| Formula | Case | Theory | Oxygen–ruthenium bond length [Å] |
|---|---|---|---|
| clean RuO2(110) | surface O atom (bonded to 2 Ru; level with the surface's top heavy atom; one of 6 alike) | r²SCAN+rVV10 | 1.91 |